Calculated properties

Calculations on a neutral selenium interstitial in ordered SnSe0.5Te0.5 (R-3m) (28-atom supercell, elemental reference states) with PET-OMat-S (machine-learned potential) yield a defect formation enthalpy ΔH_f of 1.33 eV.
With DFT-PBEsol, we obtain for a neutral missing tin atom (site 1 of 2) in ordered Sn0.75Ge0.25O2 (Cmmm) (48-atom supercell, elemental reference states) a defect formation enthalpy ΔH_f of 12.05 eV.
Calculations on a neutral missing nitrogen atom in ZrN (P6_3/mmc) (biaxially strained by +0.8% in the (0001) plane, supercell of 36 atoms, zirconium-rich) with PET-OMAD-S (machine-learned potential) yield a defect formation enthalpy ΔH_f of -0.65 eV.
With rSCAN, we obtain for neutral hydrogen at an interstitial site in chalcopyrite CuGaS2 (I-42d) (32-atom supercell, elemental reference states) (remark: doubtful: it includes the strain energy of another functional's geometry) a defect formation enthalpy ΔH_f of 1.70 eV.